## bare m-HfO₂(1̄11) surface, N atom (bonded to 2 C and Zr, and to Hf of the surface; one of 2 alike) of intact adsorbed Zr(NMe2)4, adsorbed at a surface density of 0.76 × 10¹⁴ per cm²
r2SCAN+rVV10 results
nitrogen–carbon bond length: 1.46 Å
nitrogen–zirconium bond length: 2.25 Å
nitrogen–hafnium bond distance to the surface: 2.28 Å
z coordinate relative to the highest non-hydrogen atom of the slab without adsorbate: 1.4 Å